First-principles data

compound & system & theory & remark & result \\
\hline
initially clean Rh(100) after adsorption of 7.0 S atoms per nm² & 1.15 nm² surface cell & rev-vdW-DF2//r2SCAN+rVV10 & its electronic state is in doubt; r2SCAN+rVV10 missed its lab check on level shifts; r2SCAN+rVV10's magnetism here may be an artefact & E$_{vac}$ − E$_{F}$ 5.23 eV; Φ(modified) − Φ(unmodified) -0.15 eV \\
adlayer of atomic Ni on Ni/Si-terminated NiSi(010) (axes b < a < c) & surface cell area 1.16 nm² & rev-vdW-DF2 & the surface itself rearranges; at best metastable in rev-vdW-DF2; lies above a mixture of thinner and denser layers in rev-vdW-DF2 & work function of the adsorbate-covered surface at 10.4 per nm² 4.83 eV; layer-averaged Bader charge of the adsorbates at a surface density of 10.4 nm⁻² -0.24 e \\